Computed values

an intermediate of the gas-phase ligand exchange Rh(CH3)F5 + Al(CH3)3 → Rh(CH3)2F4 + Al(CH3)2F, quartet, whose only reacting bonds are the old Al-C and the new Al-F, off the path by ωB97X-D3(BJ) → r_F–Al (extra reactant–reactant bond) 1.73 Å, MBO(F–Al) for the additional bond between reactants 1 and 2 0.73, Hirshfeld partial charge summed over the first reactant's atoms -0.66 e, spin density summed over the first reactant's atoms 1.06